Simulation summary

reaction Ru(Me-amd)2* + O* → Ru(CH3NC(CH3)NCH2)(Me-amd)* + OH* on Ru(0001), Me-amd: N,N'-dimethylacetamidinate by harmonic transition-state theory on RPBE//rev-vdW-DF2 => log10 of the forward rate constant in site⁻¹ s⁻¹ at 200 °C and unit coverages -2.7, log10 of the forward rate constant in site⁻¹ s⁻¹ at 300 °C and unit coverages 0.0, log10 of the forward rate constant in site⁻¹ s⁻¹ at 400 °C and unit coverages 2.0, log10(k_rev/s⁻¹) at 300 °C, per site at unit coverages 2.7